DFT results

Formula, Space group, Theory, Result
Ba2InGa2, C2/c, DFT (r2SCAN), nearest neighbours (Ga–Ga) 2.52 Å; nearest neighbours (In–Ga) 2.94 Å; nearest neighbours (Ba–Ga) 3.43 Å
CaSO4 (anhydrous calcium sulfate), I41/a, DFT (r2SCAN), nearest neighbours (S–O) 1.48 Å; nearest neighbours (Ca–O) 2.46 Å
IrTa8Ti2, C2/m, DFT (r2SCAN), nearest neighbours (Ta–Ir) 2.78 Å; nearest neighbours (Ti–Ta) 2.80 Å
CaCuF6Rb2, P4/mmm, DFT (r2SCAN), nearest neighbours (Cu–F) 1.95 Å; nearest neighbours (Ca–F) 2.22 Å; nearest neighbours (Rb–F) 2.95 Å
AsI6K2Na, R3, r2SCAN+rVV10, nearest neighbours (As–I) 2.87 Å; nearest neighbours (Na–I) 3.11 Å; nearest neighbours (K–I) 3.46 Å
F11SrTc2, I4/mcm, DFT (r2SCAN), nearest neighbours (Tc–F) 1.82 Å; nearest neighbours (Sr–F) 2.53 Å
LaOs4Sb12, Im-3, DFT (r2SCAN), nearest neighbours (Os–Sb) 2.64 Å; nearest neighbours (La–Sb) 3.51 Å
AlIn2PdRh2Zr3, Amm2, DFT (r2SCAN), nearest neighbours (Pd–Al) 2.51 Å; nearest neighbours (Rh–Al) 2.67 Å; nearest neighbours (Pd–In) 2.72 Å; nearest neighbours (Zr–Rh) 2.72 Å
Te3Y4Zn, Cmmm, r2SCAN+rVV10, nearest neighbours (Y–Zn) 2.87 Å; nearest neighbours (Y–Te) 3.05 Å
AgBi2Zr6, P-62m, DFT (r2SCAN), nearest neighbours (Zr–Ag) 2.75 Å; nearest neighbours (Zr–Bi) 3.02 Å
GaSiTe3, P-31m, r2SCAN+rVV10, nearest neighbours (Si–Si) 2.30 Å; nearest neighbours (Si–Te) 2.51 Å; nearest neighbours (Ga–Te) 2.87 Å
KInSe2, C2/c, r2SCAN+rVV10, nearest neighbours (In–Se) 2.57 Å; nearest neighbours (K–Se) 3.26 Å
GaRu4Y5, P4/mmm, DFT (r2SCAN), nearest neighbours (Y–Ru) 2.90 Å; nearest neighbours (Y–Ga) 3.08 Å
CaAgZn2F8, I-4m2, DFT (r2SCAN), nearest neighbours (Zn–F) 1.88 Å; nearest neighbours (Ag–F) 2.20 Å; nearest neighbours (Ca–F) 2.20 Å
La2Ni4Sn3Sb, P-4m2, DFT (r2SCAN), nearest neighbours (Ni–Sb) 2.56 Å; nearest neighbours (Ni–Sn) 2.56 Å; nearest neighbours (La–Ni) 3.30 Å
Y11Si10, I4/mmm, DFT (r2SCAN), nearest neighbours (Si–Si) 2.41 Å; nearest neighbours (Y–Si) 2.82 Å